Calculated properties

1. rhombohedral FePd (R3̄m), (0001) biaxial strain, ε = -3%: MACE-MPA-0 (machine-learned potential) average volume per atom 13.5 Å³ per atom